Computed values

beta-MnS / BLYP / calculated band gap: 1.17 eV